Computed values

Within r2SCAN, trigonal O9Ra3Sc2U (P-3m1, trigonal) is found to have a d_NN(Sc–O) of 2.06 Å, a d_NN(U–O) of 2.09 Å and a d_NN(Ra–O) of 2.94 Å.
Within r2SCAN+rVV10, triclinic Cs4Fe2S5 (P-1, triclinic) is found to have a d_NN(Fe–S) of 2.22 Å and a d_NN(Cs–S) of 3.31 Å.
orthorhombic AlBiSe3 (Ama2, orthorhombic) was studied in r2SCAN+rVV10, where its d_NN(Al–Se) equals 2.35 Å and its d_NN(Bi–Se) equals 2.82 Å.
Within r2SCAN, tetragonal Ba2CaCu2 (P4/mbm, tetragonal) is found to have a nearest-neighbour spacing d(Cu–Cu) of 2.51 Å, a d_NN(Ba–Cu) of 3.38 Å and a d_NN(Ca–Cu) of 3.46 Å.
Within r2SCAN+rVV10, monoclinic ordered LaBr2.5Cl0.5 (Pm, monoclinic) is found to have a d_NN(La–Cl) of 2.96 Å and a d_NN(La–Br) of 3.08 Å.
Ni5RhSe8 (F-43m) was studied in r2SCAN, where its d_NN(Ni–Se) equals 2.31 Å and its d_NN(Rh–Se) equals 2.36 Å.
rhombohedral AlSc2Zn16 (R3m, rhombohedral) was studied in r2SCAN, where its nearest-neighbour spacing d(Zn–Zn) equals 2.47 Å, its d_NN(Zn–Al) equals 2.58 Å, its d_NN(Sc–Zn) equals 2.96 Å and its d_NN(Sc–Al) equals 3.02 Å.
Within r2SCAN+U, Yb2CuWO6 (C2/m) is found to have a d_NN(W–O) of 1.91 Å, a d_NN(Cu–O) of 2.08 Å and a d_NN(Yb–O) of 2.20 Å.
cubic BaCuSi (P213, cubic) was studied in r2SCAN, where its d_NN(Cu–Si) equals 2.37 Å and its d_NN(Ba–Cu) equals 3.14 Å.
Within r2SCAN, rhombohedral Co7La12Y (R-3, rhombohedral) is found to have a d_NN(La–Co) of 2.52 Å and a d_NN(Y–Co) of 2.99 Å.
rhombohedral Cr4MgO8 (R-3m, rhombohedral) was studied in r2SCAN+U, where its d_NN(Cr–O) equals 1.90 Å and its d_NN(Mg–O) equals 1.94 Å.
tetragonal BC2La2 (I4/mmm, tetragonal) was studied in r2SCAN, where its d_NN(B–C) equals 1.48 Å and its d_NN(La–C) equals 2.50 Å.
Within r2SCAN, monoclinic CaCoP (C2/m, monoclinic) is found to have a d_NN(Co–P) of 2.12 Å and a d_NN(Ca–Co) of 2.92 Å.
trigonal Co7Ti5 (P-3m1, trigonal) was studied in r2SCAN, where its nearest-neighbour spacing d(Co–Co) equals 2.34 Å and its d_NN(Ti–Co) equals 2.41 Å.
Within r2SCAN, rhombohedral Fe7V6 (R-3m, rhombohedral) is found to have a nearest-neighbour spacing d(V–V) of 2.23 Å, a nearest-neighbour spacing d(Fe–Fe) of 2.34 Å and a d_NN(V–Fe) of 2.61 Å.
orthorhombic Ba3Ca2Sr7 (Cmmm, orthorhombic) was studied in r2SCAN, where its d_NN(Sr–Ca) equals 3.83 Å, its nearest-neighbour spacing d(Sr–Sr) equals 3.95 Å, its d_NN(Ba–Sr) equals 4.12 Å and its nearest-neighbour spacing d(Ba–Ba) equals 4.34 Å.
Within r2SCAN+rVV10, monoclinic I4SrYb (P2/m, monoclinic) is found to have a d_NN(Yb–I) of 3.12 Å and a d_NN(Sr–I) of 3.25 Å.
Within r2SCAN, tetragonal InPd7Se2 (I4/mmm, tetragonal) is found to have a d_NN(Pd–Se) of 2.55 Å, a d_NN(Pd–In) of 2.82 Å and a nearest-neighbour spacing d(Pd–Pd) of 2.82 Å.
monoclinic AuPd8Sb2 (C2/m, monoclinic) was studied in r2SCAN, where its d_NN(Pd–Sb) equals 2.61 Å and its d_NN(Pd–Au) equals 2.77 Å.
monoclinic Cl6KRhTl2 (P21/c, monoclinic) was studied in r2SCAN+rVV10, where its d_NN(Rh–Cl) equals 2.35 Å, its d_NN(K–Cl) equals 2.98 Å and its d_NN(Tl–Cl) equals 3.14 Å.
C26H26F6N8O6Si (P-1) was studied in r2SCAN+rVV10, where its d_NN(Si–F) equals 1.68 Å.
Ni2ZrTe3 (C2/m) was studied in r2SCAN, where its d_NN(Ni–Te) equals 2.53 Å and its d_NN(Zr–Te) equals 2.79 Å.
monoclinic As2CoHf2Ir (Pm, monoclinic) was studied in r2SCAN, where its d_NN(Co–As) equals 2.47 Å, its d_NN(Hf–Co) equals 2.49 Å and its d_NN(Ir–As) equals 2.59 Å.
Within r2SCAN, trigonal Ag3MgZn8 (P3m1, trigonal) is found to have a nearest-neighbour spacing d(Zn–Zn) of 2.47 Å, a d_NN(Ag–Zn) of 2.92 Å and a d_NN(Mg–Zn) of 2.95 Å.